Q: What does r2SCAN give for SnGeSi (P-3m1) (+5.4% shear strain between [11-20] and [1-100])?
A: The avg. NN distance rNN is 2.459 Å, the minimum distance from Ge to its nearest neighbors is 2.399 Å and the maximum distance from Ge to its first-shell neighbors is 2.610 Å.

Q: What does HSEsol give for Pt₅Mn (Cmmm)?
A: The calculated band-gap energy is 0.0 eV.

Task: estimate the PBEsol result for BiPdBaO₆ (P312).
Answer: elastic stiffness constant C33 91.41 GPa, elastic stiffness constant C44 31.53 GPa, ν (Hill average) 0.345, polycrystalline longitudinal sound velocity 4.410 km s⁻¹, polycrystalline shear wave velocity 2.146 km s⁻¹ and θD^el 284.6 K

Task: estimate the r2SCAN result for vacancy-ordered double perovskite rubidium hexabromostannate(IV) ((001) biaxial strain, ε = +0.75%).
Answer: D_calc 4.080 g/cm3, avg. NN distance rNN 2.885 Å, minimum distance from Br to its nearest neighbors 2.618 Å, maximum distance from Br to its first-shell neighbors 2.626 Å and out-of-plane strain normal to (001) -0.773 %

Q: What does HISS give for Mg2CdZnO4 (Cm) (+1% biaxial strain in the (001) plane, other dimensions held)?
A: The calculated minimum direct band gap is 3.771 eV.

Task: estimate the SevenNet-l3i5 (machine-learned potential) result for NbMoRu (P4/nmm) (remark: without LO-TO splitting).
Answer: highest Γ-point phonon frequency 217 cm^-1

Q: What does DSH+SOC give for LuLa₃O₆ (P3m1) (uniaxial strain ∥ [0001]: +3.6%)?
A: The calculated band-gap energy is 6.5 eV.

Task: estimate the WC result for TaRh5 (Cmmm).
Answer: calculated band-gap energy 0.0 eV

Task: estimate the r2SCAN result for GaNiW (P6̄2m).
Answer: N(E) within ~0.2 eV of EF 1.001 states/eV per atom

Q: What does PET-OMAD-S (machine-learned potential) give for gold(III) phosphate (C2/c) (remark: doubtful: it relaxed to a cell whose proportions differ from the given one's by over 8%)?
A: The V/N is 15 Å³ per atom.

Q: What does PBEsol give for ordered Ge₀.₅Si₀.₅C (P4̄m2) ((001) biaxial strain, ε = +2.4%)?
A: The V/N is 11 Å³ per atom.

Q: What does HSE06 give for cubic AlLiK₂H₆ ((001)-plane biaxial strain: +1.6%, cell clamped out of plane)?
A: The calculated minimum direct band gap is 3.874 eV.

Q: What does PBEsol give for Ga₂Pd₂MgCa (P3̄m1) (remark: without LO-TO splitting)?
A: The highest Γ-point phonon frequency is 261 cm^-1.

Q: What does r2SCAN give for AlIn₄P₂N₃ (Imm2)?
A: The mean separation ⟨d⟩ between nitrogen and its 4 closest neighbors is 2.164 Å.

Task: estimate the r2SCAN result for PtHfS₂ (R3̄m).
Answer: formation enthalpy -1.0 eV atom⁻¹

Task: estimate the HSE06 result for Mg4Si3GeN8 (P1) (remark: doubtful: it includes the strain energy of another functional's geometry).
Answer: E_mix (ref. MgSiN₂ and MgGeN₂, both Pna21) 3.742 meV per atom